At the r²SCAN level, SrRh4Si3 (space group P4/mmm) shows a mean phonon frequency (Sr) of 134 cm-1, a mean phonon frequency (Rh) of 176 cm-1 and a mean phonon frequency (Si) of 321 cm-1.